CuAuGa2Te4 (I-42m) was studied in r2SCAN+rVV10, where its Cu 3d PDOS per atom integrated over occupied states equals 9.8, its occupied Cu 3d band center relative to the Fermi level equals -2.64 eV, its Au 5d PDOS per atom integrated over occupied states equals 9.7, its occupied Au 5d band center relative to the Fermi level equals -4.23 eV, its Ga 4s PDOS per atom integrated over occupied states equals 1.2 and its occupied Ga 4s band center relative to the Fermi level equals -7.57 eV.
Within r2SCAN+rVV10, Ga2CrTe4 (P-3m1) is found to have a Ga 4s PDOS per atom integrated over occupied states of 1.2, an occupied Ga 4s band center relative to the Fermi level of -7.87 eV, a Ga 4p PDOS per atom integrated over occupied states of 1.8, a Cr 3d PDOS per atom integrated over occupied states of 4.9, an occupied Cr 3d band center relative to the Fermi level of -2.44 eV and a Te 5s PDOS per atom integrated over occupied states of 1.7.
La2Pt2Au (P4/mbm) was studied in r2SCAN, where its La 5d PDOS per atom integrated over occupied states equals 2.1, its occupied La 5d band center relative to the Fermi level equals -3.08 eV, its La 4f PDOS per atom integrated over occupied states equals 0.2, its occupied La 4f band center relative to the Fermi level equals -2.65 eV, its Pt 5d PDOS per atom integrated over occupied states equals 9.0 and its occupied Pt 5d band center relative to the Fermi level equals -3.33 eV.
La3RhPdPtSn3 (P-6) was studied in r2SCAN, where its La 5d PDOS per atom integrated over occupied states equals 2.1, its occupied La 5d band center relative to the Fermi level equals -2.46 eV, its La 4f PDOS per atom integrated over occupied states equals 0.2, its occupied La 4f band center relative to the Fermi level equals -1.85 eV, its Rh 4d PDOS per atom integrated over occupied states equals 8.4 and its occupied Rh 4d band center relative to the Fermi level equals -2.32 eV.
La3MgAlSe7 (P6_3) was studied in r2SCAN+rVV10, where its La 5d PDOS per atom integrated over occupied states equals 1.8, its La 4f PDOS per atom integrated over occupied states equals 0.2, its occupied La 4f band center relative to the valence band maximum equals -1.32 eV, its Al 3p PDOS per atom integrated over occupied states equals 1.7, its Se 4p PDOS per atom integrated over occupied states equals 4.8 and its occupied Se 4p band center relative to the valence band maximum equals -1.95 eV.
Y2RhPt3Ga4 (P-4m2) was studied in r2SCAN, where its Ga 4s PDOS per atom integrated over occupied states equals 1.1, its occupied Ga 4s band center relative to the Fermi level equals -7.09 eV, its Ga 4p PDOS per atom integrated over occupied states equals 2.2 and its occupied Ga 4p band center relative to the Fermi level equals -3.50 eV.
Within r2SCAN, LiEu2Fe2N3 (C2/c) is found to have a N 2p PDOS per atom integrated over occupied states of 4.2 and an occupied N 2p band center relative to the Fermi level of -4.29 eV.
Ba8Bi5As (I-4) was studied in r2SCAN+rVV10, where its As 4s PDOS per atom integrated over occupied states equals 1.8, its occupied As 4s band center relative to the Fermi level equals -8.79 eV, its As 4p PDOS per atom integrated over occupied states equals 4.9 and its occupied As 4p band center relative to the Fermi level equals -0.79 eV.
Within r2SCAN, Bi6MgO7(PO4)2 (C2) is found to have a Bi 6s PDOS per atom integrated over occupied states of 1.8, an occupied Bi 6s band center relative to the valence band maximum of -7.96 eV, a Bi 6p PDOS per atom integrated over occupied states of 1.3, an occupied Bi 6p band center relative to the valence band maximum of -3.40 eV, a P 3p PDOS per atom integrated over occupied states of 1.0 and an occupied P 3p band center relative to the valence band maximum of -4.94 eV.
Within r2SCAN, elpasolite Cs2NaScF6 (Fm-3m) is found to have a Cs 5p PDOS per atom integrated over occupied states of 5.9, an occupied Cs 5p band center relative to the valence band maximum of -3.97 eV, a Sc 3d PDOS per atom integrated over occupied states of 1.0, an occupied Sc 3d band center relative to the valence band maximum of -1.43 eV, a F 2p PDOS per atom integrated over occupied states of 5.7 and an occupied F 2p band center relative to the valence band maximum of -0.75 eV.
Within r2SCAN, La6FeCu2 (P2_1/c) is found to have a Cu 3d PDOS per atom integrated over occupied states of 9.7 and an occupied Cu 3d band center relative to the Fermi level of -3.24 eV.
Within r2SCAN, Cr4ZnGeN2 (P-6m2) is found to have a Ge 4p PDOS per atom integrated over occupied states of 2.8, an occupied Ge 4p band center relative to the Fermi level of -4.28 eV, a N 2p PDOS per atom integrated over occupied states of 4.2 and an occupied N 2p band center relative to the Fermi level of -5.71 eV.
Within r2SCAN+rVV10, BiSbSeBr (R-3m) is found to have a Bi 6s PDOS per atom integrated over occupied states of 2.0, an occupied Bi 6s band center relative to the valence band maximum of -11.23 eV, a Bi 6p PDOS per atom integrated over occupied states of 2.3, a Sb 5s PDOS per atom integrated over occupied states of 1.8, an occupied Sb 5s band center relative to the valence band maximum of -8.38 eV and a Sb 5p PDOS per atom integrated over occupied states of 3.1.
Within r2SCAN, Tl6RuF12 (P-1) is found to have a Tl 6s PDOS per atom integrated over occupied states of 1.6, an occupied Tl 6s band center relative to the valence band maximum of -3.14 eV, a Tl 6p PDOS per atom integrated over occupied states of 0.5, an occupied Tl 6p band center relative to the valence band maximum of -3.68 eV, a Ru 4d PDOS per atom integrated over occupied states of 5.6 and an occupied Ru 4d band center relative to the valence band maximum of -3.86 eV.
Ba4Ir3O10 (P2_1/c) was studied in r2SCAN, where its Ba 5p PDOS per atom integrated over occupied states equals 5.9, its occupied Ba 5p band center relative to the Fermi level equals -12.19 eV, its Ir 5d PDOS per atom integrated over occupied states equals 6.7, its occupied Ir 5d band center relative to the Fermi level equals -3.87 eV, its O 2p PDOS per atom integrated over occupied states equals 5.0 and its occupied O 2p band center relative to the Fermi level equals -3.89 eV.
Fe3CoAs4 (Pm) was studied in r2SCAN, where its Fe 3d PDOS per atom integrated over occupied states equals 6.9, its occupied Fe 3d band center relative to the Fermi level equals -2.59 eV, its Co 3d PDOS per atom integrated over occupied states equals 8.0, its occupied Co 3d band center relative to the Fermi level equals -2.07 eV, its As 4s PDOS per atom integrated over occupied states equals 1.7 and its occupied As 4s band center relative to the Fermi level equals -12.02 eV.
Cs6WP4 (P63mc) was studied in r2SCAN+rVV10, where its Cs 5p PDOS per atom integrated over occupied states equals 5.9, its occupied Cs 5p band center relative to the valence band maximum equals -9.79 eV, its W 5d PDOS per atom integrated over occupied states equals 4.8, its P 3p PDOS per atom integrated over occupied states equals 4.3 and its occupied P 3p band center relative to the valence band maximum equals -1.57 eV.
Within r2SCAN, YScPd2 (P4/mmm) is found to have an Y 4d PDOS per atom integrated over occupied states of 2.1, an occupied Y 4d band center relative to the Fermi level of -2.69 eV, a Sc 3d PDOS per atom integrated over occupied states of 1.7, an occupied Sc 3d band center relative to the Fermi level of -2.17 eV, a Pd 4d PDOS per atom integrated over occupied states of 9.3 and an occupied Pd 4d band center relative to the Fermi level of -3.55 eV.
La3Ni8Zn3 (Immm) was studied in r2SCAN, where its Zn 3d PDOS per atom integrated over occupied states equals 9.9 and its occupied Zn 3d band center relative to the Fermi level equals -7.41 eV.
Within r2SCAN, Ni3Cu2Al (P-3m1) is found to have a Ni 3d PDOS per atom integrated over occupied states of 8.9, an occupied Ni 3d band center relative to the Fermi level of -1.81 eV, a Cu 3d PDOS per atom integrated over occupied states of 9.8, an occupied Cu 3d band center relative to the Fermi level of -3.08 eV, an Al 3p PDOS per atom integrated over occupied states of 2.5 and an occupied Al 3p band center relative to the Fermi level of -4.31 eV.
Within r2SCAN, HfPdGa2 (Pnma) is found to have a Hf 5d PDOS per atom integrated over occupied states of 3.0, an occupied Hf 5d band center relative to the Fermi level of -2.76 eV, a Pd 4d PDOS per atom integrated over occupied states of 9.2, an occupied Pd 4d band center relative to the Fermi level of -4.06 eV, a Ga 4s PDOS per atom integrated over occupied states of 1.0 and an occupied Ga 4s band center relative to the Fermi level of -7.51 eV.
La3Pd2Ge3 (Cmcm) was studied in r2SCAN, where its Ge 4s PDOS per atom integrated over occupied states equals 1.4, its occupied Ge 4s band center relative to the Fermi level equals -8.28 eV, its Ge 4p PDOS per atom integrated over occupied states equals 3.0 and its occupied Ge 4p band center relative to the Fermi level equals -2.10 eV.
Hf2Ti3As2 (C2/m) was studied in r2SCAN, where its As 4p PDOS per atom integrated over occupied states equals 3.8 and its occupied As 4p band center relative to the Fermi level equals -4.39 eV.
Within r2SCAN, Ba2LaTaO6 (C2/m) is found to have a Ta 5d PDOS per atom integrated over occupied states of 2.4, an occupied Ta 5d band center relative to the valence band maximum of -2.96 eV, an O 2p PDOS per atom integrated over occupied states of 5.0 and an occupied O 2p band center relative to the valence band maximum of -1.50 eV.
PuCdPN (R-3m) was studied in r2SCAN, where its P 3p PDOS per atom integrated over occupied states equals 4.3, its occupied P 3p band center relative to the Fermi level equals -2.81 eV, its N 2p PDOS per atom integrated over occupied states equals 3.8 and its occupied N 2p band center relative to the Fermi level equals -2.75 eV.
Within r2SCAN, Mg2Rh3Sn (P-3m1) is found to have a Rh 4d PDOS per atom integrated over occupied states of 8.7, an occupied Rh 4d band center relative to the Fermi level of -2.27 eV, a Sn 5s PDOS per atom integrated over occupied states of 1.3, an occupied Sn 5s band center relative to the Fermi level of -8.47 eV, a Sn 5p PDOS per atom integrated over occupied states of 2.9 and an occupied Sn 5p band center relative to the Fermi level of -3.98 eV.
Within r2SCAN, RhSbAs (P2_1/c) is found to have an As 4s PDOS per atom integrated over occupied states of 1.7, an occupied As 4s band center relative to the valence band maximum of -11.18 eV, an As 4p PDOS per atom integrated over occupied states of 3.4 and an occupied As 4p band center relative to the valence band maximum of -3.51 eV.
MnIn3O6 (R-3) was studied in r2SCAN+U, where its Mn 3d PDOS per atom integrated over occupied states equals 4.9, its occupied Mn 3d band center relative to the valence band maximum equals -3.93 eV, its In 5s PDOS per atom integrated over occupied states equals 0.5, its occupied In 5s band center relative to the valence band maximum equals -6.39 eV, its In 5p PDOS per atom integrated over occupied states equals 0.7 and its occupied In 5p band center relative to the valence band maximum equals -4.68 eV.
Within r2SCAN+U, Li4Ni3Ti3Sn2O16 (P1) is found to have a Ni 3d PDOS per atom integrated over occupied states of 8.1, an occupied Ni 3d band center relative to the valence band maximum of -3.23 eV, a Ti 3d PDOS per atom integrated over occupied states of 1.9, an occupied Ti 3d band center relative to the valence band maximum of -3.91 eV, a Sn 5s PDOS per atom integrated over occupied states of 0.6 and an occupied Sn 5s band center relative to the valence band maximum of -6.93 eV.
SrMgCuGe2 (I-4m2) was studied in r2SCAN, where its Cu 3d PDOS per atom integrated over occupied states equals 9.8, its occupied Cu 3d band center relative to the Fermi level equals -2.93 eV, its Ge 4s PDOS per atom integrated over occupied states equals 1.6, its occupied Ge 4s band center relative to the Fermi level equals -8.64 eV, its Ge 4p PDOS per atom integrated over occupied states equals 3.8 and its occupied Ge 4p band center relative to the Fermi level equals -2.52 eV.
Within r2SCAN+rVV10, NiCoTe4 (P2/m) is found to have a Ni 3d PDOS per atom integrated over occupied states of 8.8, an occupied Ni 3d band center relative to the Fermi level of -2.54 eV, a Co 3d PDOS per atom integrated over occupied states of 8.0, an occupied Co 3d band center relative to the Fermi level of -1.77 eV, a Te 5s PDOS per atom integrated over occupied states of 1.9 and an occupied Te 5s band center relative to the Fermi level of -11.68 eV.
Within r2SCAN, BaPdIn (Pbcm) is found to have a Ba 5p PDOS per atom integrated over occupied states of 5.9, an occupied Ba 5p band center relative to the Fermi level of -14.08 eV, a Pd 4d PDOS per atom integrated over occupied states of 9.5, an occupied Pd 4d band center relative to the Fermi level of -2.95 eV, an In 5s PDOS per atom integrated over occupied states of 1.4 and an occupied In 5s band center relative to the Fermi level of -5.50 eV.